Simulation summary

(010)-oriented InAlTe3 surface [P2_1/c, No. 14], 16.2 Å slab | r2SCAN | ⟨dNN⟩ 2.638 Å | extent of the slab's atomic coordinates along the surface normal 15.72 Å | separation of the closest pair of atoms 2.515 Å
(10-10)-oriented RhPt2Zn surface [R-3m, No. 166], 7.9 Å slab | r2SCAN | ⟨dNN⟩ 2.592 Å | extent of the slab's atomic coordinates along the surface normal 7.325 Å | separation of the closest pair of atoms 2.539 Å
(010)-oriented LiVTiSe4 surface [Cm, No. 8], 6.9 Å slab | PBEsol | ⟨dNN⟩ 2.407 Å | extent of the slab's atomic coordinates along the surface normal 6.034 Å | separation of the closest pair of atoms 2.301 Å
(11-20)-oriented WMoGe2 surface [P-6m2, No. 187], 7.9 Å slab | r2SCAN | ⟨dNN⟩ 2.516 Å | extent of the slab's atomic coordinates along the surface normal 7.334 Å | separation of the closest pair of atoms 2.381 Å